amorphous HfO2 with 6.7 OH per nm², reaction O-[C3H9Si]* + ZnEt2 → O-ZnEt* + [C3H9Si]Et (ZnEt2 = diethylzinc) at a full inhibitor layer of (dimethylamino)trimethylsilane (bound by SiMe3(NMe2) + H* → SiC3H9* + C2H7N; 2.5 per nm²), 1.19 nm² cell, gas at 10 Pa / transition-state theory on HSE06-D3(BJ)//r²SCAN+rVV10 (remark: not checked against measurements; one patch of a glass that a learned potential made; with estimated vibrations) / log10 of the rate constant of the reaction from the adsorbed state in s⁻¹ (250 °C): -9.9